Formula, Case, Method, Remark, Result
the reaction CH2C(CH2)NH* → CH2C(CH2)N* + H* on Si-terminated NiSi2(111), -, harmonic transition-state theory on RPBE//rev-vdW-DF2, -, "log10 of the forward rate constant in s⁻¹ at 200 °C -0.4; log10 of the forward rate constant in s⁻¹ at 300 °C 2.0; log10 of the forward rate constant in s⁻¹ at 400 °C 3.7; log10(k_rev/s⁻¹) at 300 °C, per site at unit coverages 4.4"
the reaction cyclo[C(CH3)(NCH3)N(CH3)Si]* → SiC(CH3)(NCH3)2* on Ru(10-11), -, harmonic transition-state theory on RPBE//rev-vdW-DF2, "a pose with a barely broken bond is lower; only an estimate, as no saddle converged; further bonds break past the saddle", log10 of the forward rate constant in s⁻¹ at 200 °C -7.0; log10 of the forward rate constant in s⁻¹ at 300 °C -3.4; log10 of the forward rate constant in s⁻¹ at 400 °C -0.8
the reaction CH3CHO* + O* → CH3CO* + OH* on Mo(110), -, harmonic transition-state theory on optB88-vdW//rev-vdW-DF2, "the same calculation in rev-vdW-DF2 missed its lab check on barriers; a lower path, on which other bonds change too, may exist", "log₁₀(k1/s⁻¹), forward step, per site with θ = 1 for each adsorbed reactant, T = 200 °C -2.8; log₁₀(k1/s⁻¹), forward step, per site with θ = 1 for each adsorbed reactant, T = 300 °C 0.0; log₁₀(k1/s⁻¹), forward step, per site with θ = 1 for each adsorbed reactant, T = 400 °C 1.9; log10(k_rev/s⁻¹) at 300 °C, per site at unit coverages 4.6"
the reaction (Cp)* → CHCHCHCHCH* on Si-terminated NbSi2(10-12), -, harmonic transition-state theory on r2SCAN+rVV10//rev-vdW-DF2, the same calculation in rev-vdW-DF2 missed its lab check on barriers, log10 of the forward rate constant in s⁻¹ at 200 °C -0.3; log10 of the forward rate constant in s⁻¹ at 300 °C 1.9; log10 of the forward rate constant in s⁻¹ at 400 °C 3.5; log10 of the reverse rate constant in s⁻¹ at 300 °C 0.0
the reaction cyclo[CH2CHCHCHCHCH]* → C6H6* + H* on Co(0001), -, harmonic transition-state theory on optB88-vdW//rev-vdW-DF2, the same calculation in rev-vdW-DF2 missed its lab check on barriers, "log10 of the forward rate constant in s⁻¹ at 200 °C 9.3; log10 of the forward rate constant in s⁻¹ at 300 °C 10.0; log10 of the forward rate constant in s⁻¹ at 400 °C 10.5; log10(k_rev/s⁻¹) at 300 °C, per site at unit coverages 3.6"
reaction AlH3(N(CH3)3)* → AlH3* + N(CH3)3* on Al-terminated θ-CuAl2(001) precovered with 15.7 Al per nm², 1.46 nm² surface supercell, harmonic transition-state theory on RPBE//rev-vdW-DF2, "the barrier may be too high, as the path starts above the reactants' lowest state; only an estimate, as no saddle converged; may be too fast, as any rise to the separated fragments isn't counted", log10 of the forward rate constant in s⁻¹ at 200 °C 6.0; log10 of the forward rate constant in s⁻¹ at 300 °C 7.2; log10 of the forward rate constant in s⁻¹ at 400 °C 8.1; base-10 logarithm of the reactive sticking coefficient at 300 °C -6.7
dissociation of adsorbed MoNF into adsorbed MoF and N on Mo/N-terminated β-Mo2N(001), -, harmonic transition-state theory on RPBE//rev-vdW-DF2, the surface itself rearranges, "log10 of the forward rate constant in s⁻¹ at 200 °C 4.0; log10 of the forward rate constant in s⁻¹ at 300 °C 5.6; log10 of the forward rate constant in s⁻¹ at 400 °C 6.7; log10(k_rev/s⁻¹) at 300 °C, per site at unit coverages 7.7"
the reaction CH3N(CH3)CH2CHNCH3* → CH3N(CH3)CH2CNCH3* + H* on Si-terminated CoSi2(111), -, harmonic transition-state theory on optB88-vdW//rev-vdW-DF2, the same calculation in rev-vdW-DF2 missed its lab check on barriers, "log10 of the forward rate constant in s⁻¹ at 200 °C 9.4; log10 of the forward rate constant in s⁻¹ at 300 °C 10.1; log10 of the forward rate constant in s⁻¹ at 400 °C 10.6; log10(k_rev/s⁻¹) at 300 °C, per site at unit coverages 7.3; base-10 logarithm of the reactive sticking coefficient at 300 °C 0.0"
reaction Cu(Cp)* + O* → Cu* + cyclo[CH(O)CHCHCHCH]* on Cu(111), -, harmonic transition-state theory on RPBE//rev-vdW-DF2, "the saddle is only one stage's, and another may be higher; DFT didn't follow the whole path", "log₁₀(k1/s⁻¹), forward step, per site with θ = 1 for each adsorbed reactant, T = 200 °C -2.0; log₁₀(k1/s⁻¹), forward step, per site with θ = 1 for each adsorbed reactant, T = 300 °C 0.6; log₁₀(k1/s⁻¹), forward step, per site with θ = 1 for each adsorbed reactant, T = 400 °C 2.4; log10(k_rev/s⁻¹) at 300 °C, per site at unit coverages 13.1"
the reaction CH3CH2CH2C* → CH3CH2CHC* + H* on Si-terminated C54-TiSi2(111), -, harmonic transition-state theory on optB88-vdW//rev-vdW-DF2, the same calculation in rev-vdW-DF2 missed its lab check on barriers, "log10 of the forward rate constant in s⁻¹ at 200 °C 6.8; log10 of the forward rate constant in s⁻¹ at 300 °C 7.9; log10 of the forward rate constant in s⁻¹ at 400 °C 8.6; log10(k_rev/s⁻¹) at 300 °C, per site at unit coverages 8.0"
elementary step Al(CH3)2F* + * → Al(CH3)F* + CH3* on Rh(111), -, harmonic transition-state theory on optB88-vdW//rev-vdW-DF2, the same calculation in rev-vdW-DF2 missed its lab check on barriers, "log10 of the forward rate constant in s⁻¹ at 200 °C 12.0; log10 of the forward rate constant in s⁻¹ at 300 °C 12.1; log10 of the forward rate constant in s⁻¹ at 400 °C 12.1; log10(k_rev/s⁻¹) at 300 °C, per site at unit coverages 11.0; base-10 logarithm of the reactive sticking coefficient at 300 °C 0.0"
reaction Ti(CH3CH(CH3)OH)(CH3CH(CH3)O)2(NH)* → Ti(CH3CH(CH3)O)2(NH)* + CH3CH(CH3)OH* on N/Ti-terminated TiN(100), -, harmonic transition-state theory on rev-vdW-DF2, this method missed its lab check on barriers, "log10 of the forward rate constant in s⁻¹ at 200 °C 7.6; log10 of the forward rate constant in s⁻¹ at 300 °C 8.5; log10 of the forward rate constant in s⁻¹ at 400 °C 9.2; log10(k_rev/s⁻¹) at 300 °C, per site at unit coverages 10.8"